PBEsol gives Al2O3: α-Al2O3 with 1 F and 2 O added, in charge state −1, structure b815fc an energy relative to the starting structure of 0.23 eV.